Computed values

rhombohedral SnBiSbTe4 (R3m, no. 160)
functional: DFT-LDA
bulk modulus B0: 49 GPa

wurtzite mercury(II) sulfide
functional: Stillinger-Weber (force field)
bulk modulus B0: 69 GPa
lab value: HgS (phase not stated): bulk modulus 68.6 GPa